DFT results

* Mo-terminated A15 Mo3Si(001) / 7 O atoms per nm² / Mo2Si-terminated A15 Mo3Si(001) junction, bottom-up layer sequence, 0° between close-packed rows: DFT-PBEsol (remark: the same calculation in r2SCAN missed its lab check; an idealized interface) minimum work of separation 2.50 J/m2
* junction of two bcc Mo(110) electrodes separated by Si at 12.5 atoms per nm², bottom-up layer sequence, 0° between close-packed rows: RPBE (remark: the same calculation in r2SCAN missed its lab check; an idealized interface; the parted faces rebuild; a lower structure may exist) minimum work of separation 3.04 J/m2
* the Σ17 (410)[001] symmetric tilt grain boundary in fcc Ir: DFT-r2SCAN (remark: not checked against measurements) work of separation 4.58 J/m2
* the Σ9 (114)[1-10] symmetric tilt grain boundary in diamond-cubic C: DFT-r2SCAN (remark: not checked against measurements; a lower structure may exist) work of separation 7.72 J/m2
* Σ19 (532)[-111] symmetric tilt grain boundary in rock-salt TiN: DFT-r2SCAN (remark: not checked against measurements) work of separation 2.78 J/m2
* Σ9 (552)/(-1-12)[1-10] asymmetric tilt grain boundary in CsCl-type IrAl: DFT-r2SCAN (remark: not checked against measurements) work of separation 3.16 J/m2
* Σ13 (510)/[001] symmetric tilt CSL boundary in an fcc Al bicrystal: RPBE (remark: not checked against measurements; the work of separation may be too high) work of separation 1.35 J/m2
* (20$\bar{2}$3) twinning boundary in the WC-type phase of WC: DFT-r2SCAN (remark: not checked against measurements) work of separation 5.58 J/m2
* Σ99 (771)/[1$\bar{1}$0] symmetrical tilt grain boundary in face-centered cubic silver: DFT-r2SCAN (remark: not checked against measurements; a lower structure may exist; may depend on the cell's size) work of separation 1.82 J/m2
* the Σ17 (223)[1-10] symmetric tilt grain boundary in CsCl-type RhAl: DFT-r2SCAN (remark: not checked against measurements) work of separation 3.19 J/m2
* the Σ89 (994)[1-10] symmetric tilt grain boundary in bcc Ta: RPBE (remark: not checked against measurements; may depend on the cell's size) work of separation 3.71 J/m2
* twin boundary on (11$\bar{2}$2) in WC-type TaN: DFT-r2SCAN (remark: not checked against measurements) work of separation 3.84 J/m2